{"compound": "amorphous InGaZnO4 of low density (5.53 g/cm³)", "system": "O atom (neighbours Ga at 1.86 Å (which has 4 O), Zn at 1.94 Å (4 O), Zn at 2.06 Å (4 O), Zn at 2.09 Å (5 O); 2.32 Å from the defect) at an O vacancy (charge +2; the missing O was bonded to 1 In and 3 Zn; nearest metals Zn at 2.1 Å, In at 2.2 Å, Zn at 2.7 Å, Zn at 2.8 Å and Ga at 3.3 Å), 1 eV broadening, energy scale calibrated to ZnO's measured peak", "method": "r²SCAN with a full core hole", "remark": "such values missed their lab check; a learned potential made the glass", "O K-edge absorption onset at a cross section of 0.25 Mb [eV]": 532.51, "absorption-weighted mean photon energy ⟨E⟩ at the O K edge from 528 to 548 eV [eV]": 538.81, "energy of the 1st of 2 peaks in the oxygen K-edge X-ray absorption spectrum [eV]": 534.7, "photon energy of O K-edge absorption peak 2 of 2 [eV]": 542.7}